Calculated properties

compound, space group, case, experiment, functional, remark, result
ScGaN2, #166, +1% biaxial strain in the (0001) plane, -, PBEsol on HSE06 bands with spin–orbit coupling, doubtful, electron mobility averaged over all directions at 300 K 256.7 cm² V⁻¹ s⁻¹; 300 K electron mobility averaged within the strain plane 250.5 cm² V⁻¹ s⁻¹; electron mobility μe normal to the strain plane at 300 K 269.2 cm² V⁻¹ s⁻¹; direction-averaged hole drift mobility at 300 K 108.2 cm² V⁻¹ s⁻¹; mean in-plane hole mobility at 300 K (plane of strain) 44.97 cm² V⁻¹ s⁻¹; μp normal to the strained plane at 300 K 234.5 cm² V⁻¹ s⁻¹
zinc-blende ZnS, F-43m, +2.25% shear strain between [001] and [110], "unstrained ZnS (cubic, F-43m): hole mobility = 10 cm²/(V s) (298 K); unstrained ZnS (zincblende, F-43m): electron mobility = 140 cm²/(V s) (293 K)", PBEsol on HSE06 bands with spin–orbit coupling, -, electron mobility averaged over all directions at 300 K 457.1 cm² V⁻¹ s⁻¹; direction-averaged hole drift mobility at 300 K 63.91 cm² V⁻¹ s⁻¹
B1 MgO, -, at 6 GPa, MgO (Fm-3m) at ambient pressure: electron mobility = 10 cm²/(V s), PBEsol on HSE06 bands with spin–orbit coupling, -, electron mobility averaged over all directions at 300 K 326.4 cm² V⁻¹ s⁻¹
MgZnO2, #115, +1% biaxial strain in the (100) plane, -, PBEsol on HSE06 bands with spin–orbit coupling, -, electron mobility averaged over all directions at 300 K 195.8 cm² V⁻¹ s⁻¹; 300 K electron mobility averaged within the strain plane 199.4 cm² V⁻¹ s⁻¹; electron mobility μe normal to the strain plane at 300 K 188.4 cm² V⁻¹ s⁻¹
NaCl-type BaTe, -, -0.75% uniaxial strain along [110], -, PBEsol on HSE06 bands with spin–orbit coupling, -, electron mobility averaged over all directions at 300 K 56.96 cm² V⁻¹ s⁻¹; electron mobility μe in the loading direction at T = 300 K 56.99 cm² V⁻¹ s⁻¹; average μe perpendicular to the stress direction at T = 300 K 56.94 cm² V⁻¹ s⁻¹; direction-averaged hole drift mobility at 300 K 40.69 cm² V⁻¹ s⁻¹; hole mobility parallel to the applied stress at 300 K 43.31 cm² V⁻¹ s⁻¹; mean hole mobility transverse to the applied stress at 300 K 39.39 cm² V⁻¹ s⁻¹
zinc-blende SnC, F-43m, -, -, PBEsol on HSE06 bands with spin–orbit coupling, -, electron mobility averaged over all directions at 300 K 7379 cm² V⁻¹ s⁻¹; direction-averaged hole drift mobility at 300 K 280.2 cm² V⁻¹ s⁻¹
NaCl-type CaSe, -, +2.4% biaxial strain in the (001) plane, -, PBEsol on HSE06 bands with spin–orbit coupling, -, electron mobility averaged over all directions at 300 K 61.37 cm² V⁻¹ s⁻¹; 300 K electron mobility averaged within the strain plane 65.42 cm² V⁻¹ s⁻¹; electron mobility μe normal to the strain plane at 300 K 53.26 cm² V⁻¹ s⁻¹; direction-averaged hole drift mobility at 300 K 36.12 cm² V⁻¹ s⁻¹; mean in-plane hole mobility at 300 K (plane of strain) 34.22 cm² V⁻¹ s⁻¹; μp normal to the strained plane at 300 K 39.92 cm² V⁻¹ s⁻¹
TiSi2C3, #119, +2% biaxial strain in the (001) plane, -, PBEsol on HSE06 bands with spin–orbit coupling, -, electron mobility averaged over all directions at 300 K 115.3 cm² V⁻¹ s⁻¹; 300 K electron mobility averaged within the strain plane 164.0 cm² V⁻¹ s⁻¹
wurtzite AlN, P63mc, -, "electron mobility = 426 cm²/(V s), hole mobility = 14 cm²/(V s) (wurtzite, 300 K, intrinsic), hole mobility = 14 cm²/(V s) (298 K)", PBEsol on HSE06 bands with spin–orbit coupling, -, "electron mobility averaged over all directions at 300 K 800.9 cm² V⁻¹ s⁻¹; in-plane (basal) electron mobility at 300 K 924.9 cm² V⁻¹ s⁻¹; mobility of electrons parallel to the c axis at T = 300 K 552.9 cm² V⁻¹ s⁻¹; direction-averaged hole drift mobility at 300 K 68.51 cm² V⁻¹ s⁻¹; μh,ab (300 K) 26.13 cm² V⁻¹ s⁻¹; μh (∥ c, 300 K) 153.3 cm² V⁻¹ s⁻¹"
GaAlP2, #115, -, -, PBEsol on HSE06 bands with spin–orbit coupling, -, "electron mobility averaged over all directions at 300 K 232.0 cm² V⁻¹ s⁻¹; in-plane (basal) electron mobility at 300 K 183.1 cm² V⁻¹ s⁻¹; mobility of electrons parallel to the c axis at T = 300 K 329.8 cm² V⁻¹ s⁻¹; direction-averaged hole drift mobility at 300 K 133.6 cm² V⁻¹ s⁻¹; μh,ab (300 K) 135.7 cm² V⁻¹ s⁻¹; μh (∥ c, 300 K) 129.4 cm² V⁻¹ s⁻¹"
Al2PSb, #115, +1.5% uniaxial strain along [001], -, PBEsol on HSE06 bands with spin–orbit coupling, doubtful, electron mobility averaged over all directions at 300 K 664.0 cm² V⁻¹ s⁻¹; electron mobility μe in the loading direction at T = 300 K 955.9 cm² V⁻¹ s⁻¹; average μe perpendicular to the stress direction at T = 300 K 518.1 cm² V⁻¹ s⁻¹; direction-averaged hole drift mobility at 300 K 663.7 cm² V⁻¹ s⁻¹; hole mobility parallel to the applied stress at 300 K 439.5 cm² V⁻¹ s⁻¹
B1 SrS, -, +1.2% biaxial strain in the (001) plane, -, PBEsol on HSE06 bands with spin–orbit coupling, -, electron mobility averaged over all directions at 300 K 50.88 cm² V⁻¹ s⁻¹; 300 K electron mobility averaged within the strain plane 52.33 cm² V⁻¹ s⁻¹; electron mobility μe normal to the strain plane at 300 K 47.98 cm² V⁻¹ s⁻¹
cubic ZnTe, -, +1.6% biaxial strain in the (001) plane, "ZnTe (F-43m): hole mobility = 0.01 m²/(V s) (300 K, p-type); unstrained ZnTe (sphalerite, F-43m): electron mobility = 340 cm²/(V s) (298 K)", PBEsol on HSE06 bands with spin–orbit coupling, -, electron mobility averaged over all directions at 300 K 1392 cm² V⁻¹ s⁻¹; 300 K electron mobility averaged within the strain plane 1386 cm² V⁻¹ s⁻¹; electron mobility μe normal to the strain plane at 300 K 1402 cm² V⁻¹ s⁻¹; direction-averaged hole drift mobility at 300 K 211.6 cm² V⁻¹ s⁻¹; mean in-plane hole mobility at 300 K (plane of strain) 181.2 cm² V⁻¹ s⁻¹; μp normal to the strained plane at 300 K 272.3 cm² V⁻¹ s⁻¹
antifluorite Na2S, Fm-3m, -2% biaxial strain in the (001) plane, -, PBEsol on HSE06 bands with spin–orbit coupling, -, electron mobility averaged over all directions at 300 K 93.36 cm² V⁻¹ s⁻¹; 300 K electron mobility averaged within the strain plane 93.00 cm² V⁻¹ s⁻¹; electron mobility μe normal to the strain plane at 300 K 94.07 cm² V⁻¹ s⁻¹
wurtzite GaN, #186, -0.8% biaxial strain in the (11-20) plane, "unstrained GaN (P63mc): electron mobility = 1000 cm²/(V s) (bulk); unstrained GaN (hexagonal, P63mc): hole mobility = 10 cm²/(V s) (300 K)", PBEsol on HSE06 bands with spin–orbit coupling, -, electron mobility averaged over all directions at 300 K 1528 cm² V⁻¹ s⁻¹; 300 K electron mobility averaged within the strain plane 1468 cm² V⁻¹ s⁻¹; electron mobility μe normal to the strain plane at 300 K 1648 cm² V⁻¹ s⁻¹; direction-averaged hole drift mobility at 300 K 78.31 cm² V⁻¹ s⁻¹; mean in-plane hole mobility at 300 K (plane of strain) 90.44 cm² V⁻¹ s⁻¹; μp normal to the strained plane at 300 K 54.07 cm² V⁻¹ s⁻¹
AlBAs2, #115, +1% biaxial strain in the (001) plane, -, PBEsol on HSE06 bands with spin–orbit coupling, doubtful, electron mobility averaged over all directions at 300 K 270.2 cm² V⁻¹ s⁻¹; 300 K electron mobility averaged within the strain plane 352.4 cm² V⁻¹ s⁻¹; electron mobility μe normal to the strain plane at 300 K 105.8 cm² V⁻¹ s⁻¹; direction-averaged hole drift mobility at 300 K 762.7 cm² V⁻¹ s⁻¹; μp normal to the strained plane at 300 K 686.1 cm² V⁻¹ s⁻¹
ScAlN2, #115, -2.4% biaxial strain in the (001) plane, -, PBEsol on HSE06 bands with spin–orbit coupling, doubtful, electron mobility averaged over all directions at 300 K 236.3 cm² V⁻¹ s⁻¹; 300 K electron mobility averaged within the strain plane 252.7 cm² V⁻¹ s⁻¹; electron mobility μe normal to the strain plane at 300 K 203.5 cm² V⁻¹ s⁻¹; direction-averaged hole drift mobility at 300 K 52.66 cm² V⁻¹ s⁻¹; mean in-plane hole mobility at 300 K (plane of strain) 28.96 cm² V⁻¹ s⁻¹; μp normal to the strained plane at 300 K 100.1 cm² V⁻¹ s⁻¹
w-BN, -, -1.6% biaxial strain in the (11-20) plane, "BN (cubic, F-43m): hole mobility = 500 cm²/(V s) (5e+18 carriers per cm³, Hall mobility, p-type); unstrained BN (cubic, F-43m): electron mobility = 200 cm²/(V s) (300 K)", PBEsol on HSE06 bands with spin–orbit coupling, -, electron mobility averaged over all directions at 300 K 3530 cm² V⁻¹ s⁻¹; 300 K electron mobility averaged within the strain plane 3863 cm² V⁻¹ s⁻¹; electron mobility μe normal to the strain plane at 300 K 2863 cm² V⁻¹ s⁻¹; direction-averaged hole drift mobility at 300 K 1028 cm² V⁻¹ s⁻¹; mean in-plane hole mobility at 300 K (plane of strain) 1205 cm² V⁻¹ s⁻¹; μp normal to the strained plane at 300 K 673.7 cm² V⁻¹ s⁻¹
WZ AlAs, -, -, "AlAs (F-43m): electron mobility = 280 cm²/(V s) (300 K, Hall mobility, highest experimental value), hole mobility = 105 cm²/(V s) (300 K, Hall mobility, relatively pure samples); AlAs (cubic, F-43m): electron mobility = 180 cm²/(V s) (300 K); AlAs (zincblende, F-43m): hole mobility = 105 cm²/(V s), hole mobility = 200 cm²/(V s) (300 K, intrinsic)", PBEsol on HSE06 bands with spin–orbit coupling, -, "electron mobility averaged over all directions at 300 K 211.0 cm² V⁻¹ s⁻¹; in-plane (basal) electron mobility at 300 K 182.5 cm² V⁻¹ s⁻¹; mobility of electrons parallel to the c axis at T = 300 K 267.9 cm² V⁻¹ s⁻¹; direction-averaged hole drift mobility at 300 K 237.7 cm² V⁻¹ s⁻¹; μh,ab (300 K) 293.0 cm² V⁻¹ s⁻¹; μh (∥ c, 300 K) 127.1 cm² V⁻¹ s⁻¹"
zincblende GaAs, #216, -, "electron mobility = 8500 cm²/(V s) (cubic, 300 K), hole mobility = 400 cm²/(V s) (bulk)", PBEsol on HSE06 bands with spin–orbit coupling, -, electron mobility averaged over all directions at 300 K 9098 cm² V⁻¹ s⁻¹; 300 K electron mobility averaged within the strain plane 9098 cm² V⁻¹ s⁻¹; electron mobility μe normal to the strain plane at 300 K 9098 cm² V⁻¹ s⁻¹; direction-averaged hole drift mobility at 300 K 402.4 cm² V⁻¹ s⁻¹; mean in-plane hole mobility at 300 K (plane of strain) 402.4 cm² V⁻¹ s⁻¹; μp normal to the strained plane at 300 K 402.4 cm² V⁻¹ s⁻¹
In2AlN3, P-3m1, +1.2% uniaxial strain along [0001], -, PBEsol on HSE06 bands with spin–orbit coupling, -, electron mobility averaged over all directions at 300 K 1338 cm² V⁻¹ s⁻¹; electron mobility μe in the loading direction at T = 300 K 1449 cm² V⁻¹ s⁻¹; average μe perpendicular to the stress direction at T = 300 K 1283 cm² V⁻¹ s⁻¹; direction-averaged hole drift mobility at 300 K 41.39 cm² V⁻¹ s⁻¹; hole mobility parallel to the applied stress at 300 K 55.38 cm² V⁻¹ s⁻¹; mean hole mobility transverse to the applied stress at 300 K 34.39 cm² V⁻¹ s⁻¹
3C-SiC, -, +1% biaxial strain in the (110) plane, "unstrained SiC (3C, F-43m): electron mobility = 1000 cm²/(V s) (low field), hole mobility = 40 cm²/(V s) (300 K, maximum)", PBEsol on HSE06 bands with spin–orbit coupling, -, electron mobility averaged over all directions at 300 K 1966 cm² V⁻¹ s⁻¹; 300 K electron mobility averaged within the strain plane 2092 cm² V⁻¹ s⁻¹; electron mobility μe normal to the strain plane at 300 K 1715 cm² V⁻¹ s⁻¹; direction-averaged hole drift mobility at 300 K 320.9 cm² V⁻¹ s⁻¹; mean in-plane hole mobility at 300 K (plane of strain) 153.4 cm² V⁻¹ s⁻¹; μp normal to the strained plane at 300 K 656.0 cm² V⁻¹ s⁻¹
AlBP2, #160, -0.5% biaxial strain in the (11-20) plane, -, PBEsol on HSE06 bands with spin–orbit coupling, doubtful, electron mobility averaged over all directions at 300 K 487.9 cm² V⁻¹ s⁻¹; 300 K electron mobility averaged within the strain plane 501.2 cm² V⁻¹ s⁻¹; direction-averaged hole drift mobility at 300 K 337.6 cm² V⁻¹ s⁻¹; mean in-plane hole mobility at 300 K (plane of strain) 372.5 cm² V⁻¹ s⁻¹; μp normal to the strained plane at 300 K 267.8 cm² V⁻¹ s⁻¹
rocksalt MgSe, #225, -, -, PBEsol on HSE06 bands with spin–orbit coupling, -, electron mobility averaged over all directions at 300 K 147.6 cm² V⁻¹ s⁻¹; direction-averaged hole drift mobility at 300 K 23.92 cm² V⁻¹ s⁻¹